{"compound": "TaHfGe", "space_group": "P4/nmm", "system": "(100) facet, 9.5 Å film", "method": "DFT (PBEsol)", "calculated band gap [eV]": 0.00}